Formula & Symmetry & Functional & Result \\
\hline
Zn₅Al₂S₈ & I4̄m2, tetragonal & r2SCAN & electron DOS effective mass 0.24 m₀; effective conduction band density of states (300 K) 3e+18 per cm³; ΔE to next CB 0.30 eV; mh 1.6 m₀; hole density-of-states effective mass 2.9 m₀; effective density of states in the valence band at 300 K 1.2e+20 per cm³ \\
RaLa2ZnO5 & I4/mcm & r2SCAN & electron DOS effective mass 1.2 m₀; effective conduction band density of states (300 K) 3.1e+19 per cm³; ΔE to next CB 0.96 eV; mh 1.5 m₀; hole density-of-states effective mass 2.4 m₀; effective density of states in the valence band at 300 K 9.3e+19 per cm³ \\
MgZrF6 & Fm-3m & r2SCAN & electron DOS effective mass 27 m₀; effective conduction band density of states (300 K) 3.5e+21 per cm³; ΔE to next CB 0.00 eV; mh 3.9 m₀; hole density-of-states effective mass 18 m₀; effective density of states in the valence band at 300 K 1.8e+21 per cm³ \\
NaLiHgTe2 & C2/m & r2SCAN+rVV10 & electron DOS effective mass 0.25 m₀; effective conduction band density of states (300 K) 3.2e+18 per cm³; ΔE to next CB 0.86 eV; mh 0.44 m₀; hole density-of-states effective mass 0.81 m₀; effective density of states in the valence band at 300 K 1.8e+19 per cm³ \\
NpTi2O6 & C2/m & r2SCAN & electron DOS effective mass 9.4 m₀; effective conduction band density of states (300 K) 7.2e+20 per cm³; energy separation to the next conduction band of the same spin 0.01 eV; mh 37 m₀; hole density-of-states effective mass 16 m₀; effective density of states in the valence band at 300 K 1.6e+21 per cm³ \\
Ba3GdInS6 & R-3c & r2SCAN+rVV10 & electron DOS effective mass 0.61 m₀; effective conduction band density of states (300 K) 1.2e+19 per cm³; energy separation to the next conduction band of the same spin 0.07 eV; energy offset to the CBM of the other spin channel 0.05 eV; mh 2.0 m₀; hole density-of-states effective mass 4.7 m₀ \\
SrFe3(PO4)3 & Imma & r2SCAN+U & electron DOS effective mass 16 m₀; effective conduction band density of states (300 K) 1.7e+21 per cm³; energy separation to the next conduction band of the same spin 0.00 eV; mh 28 m₀; hole density-of-states effective mass 20 m₀; effective density of states in the valence band at 300 K 2.2e+21 per cm³ \\
Cs2ReBr6 & Fm-3m & r2SCAN+rVV10 & electron DOS effective mass 2.6 m₀; effective conduction band density of states (300 K) 1.1e+20 per cm³; energy separation to the next conduction band of the same spin 0.12 eV; mh 2.3 m₀; hole density-of-states effective mass 3.2 m₀; effective density of states in the valence band at 300 K 1.4e+20 per cm³ \\